We ran v2-sregTM on the FeAl6Ge2(10-10) surface [P-62m] (17.5 Å thick layer) and found that its near-Fermi-level density of states (DOS, window half-width ≈ 0.2 eV) is 0.259 states/eV per atom. When a neutral missing F atom in LiF [Fm-3m] (32-atom supercell) is calculated with PBEsol+D3(BJ), the total spin magnetic moment of the cell is 1 μB and the maximum local spin moment is 0.029 μB.